DFT results

HSE06 hybrid DFT run on LaPtAlSi2 (I4mm), (100) surface, 8.7 Å film finished: vacuum work function = 4.08 eV
HSE12s run on (010)-oriented orthorhombic AlZn5Cu6 surface (No. 65), 18.9 Å thin film finished: vacuum work function = 4.72 eV
DFT (PBEsol) run on Ca5AuZn4 (P4/mmm), (110) surface, 7.6 Å film finished: vacuum work function = 3.06 eV
DFT (PBEsol) run on SrMg2InSn (I4mm), (100) surface, 11.7 Å film (remark: doubtful: the k-mesh, or the interpolation on it, may be too coarse) finished: vacuum work function = 3.63 eV
EV93 run on (110)-oriented tetragonal AlRh4 surface (No. 87), 8.4 Å thin film finished: vacuum work function = 4.15 eV
rVV10 run on orthorhombic VTe5 (No. 63), 2D form, layer count 1 (remark: doubtful: the k-mesh, or the interpolation on it, may be too coarse) finished: vacuum work function = 4.62 eV
HSE06 hybrid DFT run on (11-20)-oriented trigonal La3GeS2 surface (No. 164), 10.6 Å thin film finished: vacuum work function = 2.79 eV
HSE06 hybrid DFT run on (101)-oriented tetragonal SnCa4P surface (No. 123), 16.4 Å thin film finished: vacuum work function = 1.99 eV
DFT (PBEsol) run on CuAg2Mg, (100)-cut slab, ~10 Å slab cut parallel to {110} of the tetragonal parent structure, with Pd occupying the outermost Ag sites finished: vacuum work function = 4.21 eV
r2SCAN meta-GGA run on Co2PtCu2 (Immm), (110) surface, 4.2 Å film finished: vacuum work function = 5.05 eV
DFT-LDA run on TaCo4Al5 (P4/mmm), (101) surface, 8.3 Å film finished: vacuum work function = 4.32 eV
DFT (PBEsol) run on Ti3NbC2N2 (R3m), (11-20) surface, 4.6 Å film finished: vacuum work function = 3.75 eV
optB88-vdW run on (110)-oriented cubic AlRhIrMg surface (No. 216), 8.5 Å thin film finished: vacuum work function = 4.74 eV
SOGGA run on TiMo2, (110) film, about 11 Å thick finished: vacuum work function = 4.55 eV
HSE06 hybrid DFT run on LaCuZnGa2 (I-4m2), (100) surface, 4.3 Å film finished: vacuum work function = 3.84 eV
r2SCAN meta-GGA run on Y2GeSb, (001)-cut slab, slab thickness of about 8 Å, indexed in the ordered cell, Y atoms nearest the surface replaced with Lu finished: vacuum work function = 3.63 eV
DFT (PBEsol) run on (110)-oriented tetragonal ordered Mg0.5Cd0.5S0.5Se0.5 surface (No. 123), 16.3 Å thin film finished: vacuum work function = 4.93 eV
DFT (PBEsol) run on (110)-oriented tetragonal Ag8P surface (No. 139), 12.1 Å thin film finished: vacuum work function = 4.47 eV
HSE12s run on PtPdTe3S, Au substituting for Pt in a sheet, 1 in 4 (remark: doubtful) finished: vacuum work function = 4.50 eV
r2SCAN+SOC run on (100)-oriented tetragonal Zn4Pt2La surface (No. 136), 11.3 Å thin film finished: vacuum work function = 4.10 eV
MS-B86bl run on (101)-oriented tetragonal CoNb2 surface (No. 140), 9.6 Å thin film finished: vacuum work function = 3.91 eV
r2SCAN meta-GGA run on Mg5Zn (P4/mmm), (110) surface, 4.5 Å film finished: vacuum work function = 3.60 eV
rMS-RPBEl run on ordered MoS1.4Se0.2Te0.4, substitutional iodine impurity at the tellurium site (I(Te)) (site 2 of 2) in a sheet, 25% I substitution (remark: doubtful) finished: vacuum work function = 4.13 eV
r2SCAN+D3(BJ) run on PtSn2Hf2Se10, substitutional arsenic impurity at the selenium site (As(Se)) (site 3 of 10) in a sheet, 10% As substitution finished: vacuum work function = 5.78 eV